Formula  Symmetry  Method  Calculated band gap [eV]  experimental value
Y3MnNi8  R3m  r²SCAN  0.00  -
Pb2Bi2Te2Se3  P-3m1  HSE06+D3  0.48  -
AZTS  #82  DD-r²SCANH with spin-orbit coupling  1.88  -
Cu2Re3O9  #191  r²SCAN  0.00  -
molybdic anhydride  #40  HSE  3.55  MoO3 (α, orthorhombic): band gap = 3.0 eV (bulk, approximate value)
BaInO  #123  r²SCAN  0.00  -
MgSnP2  I-42d  HSE  2.15  -
CrUTiO6  P312  HSE  3.38  -